Computed values

H/Si₀.₅Ge₀.₅(100)-(2×1) at a coverage of one H on each dimer atom, etch step (*Si)2SiH2 + H(g) → (*Si)SiH3 + *Si• (H• breaking the Si-Si back bond; once the site has reacted with 1 H2), at a site with one Si that starts bonded to H at 1.49, H at 1.49, Si at 2.35 and Si at 2.35 Å, whose 2.35 Å bond breaks, 1.22 nm² cell; HSE06-D3(BJ)//r2SCAN+rVV10 with a ωB97M-V cluster correction (remark: not checked against measurements; one random arrangement of the alloy); reaction energy from separated reactants to product: -1.08 eV
the reaction CH2NCH* → CHNCH* + H* on Ir(111); RPBE//rev-vdW-DF2 (remark: not checked against measurements); energy change of the surface reaction, each species adsorbed on its own: 0.34 eV
the reaction chain-C6* → CCCC* + C2* on Si-terminated NbSi2(10-12), chain-C6: a chain of bare carbon atoms; RPBE//rev-vdW-DF2 (remark: not checked against measurements); energy change of the surface reaction, each species adsorbed on its own: -0.07 eV
the reaction Cu(Me-amd)* + H* → Cu* + HMe-amd* on Cu(111), HMe-amd: N,N'-dimethylacetamidine, Me-amd: N,N'-dimethylacetamidinate; RPBE//rev-vdW-DF2 (remark: this method puts whole depositions too far uphill); energy change of the surface reaction, each species adsorbed on its own: -0.30 eV
surface reaction cyclo[CH(O)CH₂CH₂CHCHCH₂CH₂CH](ads) → cod(ads) + O(ads) on Ru(0001), cod: 1,5-cyclooctadiene; optB88-vdW//rev-vdW-DF2 (remark: not checked against measurements); energy change of the surface reaction, each species adsorbed on its own: -0.93 eV
the reaction NH3* + O* → NH2* + OH* on Mo(110); RPBE//rev-vdW-DF2 (remark: not checked against measurements); energy change of the surface reaction, each species adsorbed on its own: 0.46 eV
a-HfO₂ with an OH site density of 6.7 sites/nm², reaction [C6H13S]* + Hf(NMe2)4 → NMe2* + [C6H13S]Hf(NMe2)3 (Hf(NMe2)4 = tetrakis(dimethylamido)hafnium) at a full inhibitor layer of hexanethiol (bound by HexSH + OH* → C6H13S* + H2O; 4.2 per nm²), less one molecule per cell,, A = 1.19 nm² per cell; rev-vdW-DF2//r2SCAN+rVV10 (remark: not checked against measurements; in the adsorbed product the ligand only bridges to the surface; one patch of a glass that a learned potential made); energy change of reaction from isolated reactants to adsorbed products: 0.49 eV
dissociation of adsorbed SiBr₃ into SiBr₂* and Br* on Si-terminated t-WSi₂(112) (tetragonal); rev-vdW-DF2 (remark: not checked against measurements); energy change of the surface reaction, each species adsorbed on its own: -0.49 eV